{"formula": "hexagonal CsSe₄TlY₂ (11-20) surface", "sg": "P-6m2, no. 187", "case": "thickness t = 8.3 Å", "xc": "HSEsol", "ionization energy [eV]": 4.93}
{"formula": "tetragonal AgAl₂CuSe₄ (100) surface", "sg": "I-42m, no. 121", "case": "thickness t = 11.2 Å", "xc": "DFT-r2SCAN", "ionization energy [eV]": 5.71}
{"formula": "orthorhombic IrY₃ (010) surface", "sg": "Pnma, no. 62", "case": "thickness t = 4.6 Å", "xc": "r2SCAN+SOC", "remark": "doubtful: it includes the strain energy of another functional's geometry", "E_surf [J/m²]": 0.93}
{"formula": "V5S4", "sg": "I4/m", "case": "P substituting for S, 1 in 12", "xc": "DFT (LDA)", "N(E) within ~0.4 eV of E_F [states/eV per atom]": 0.647}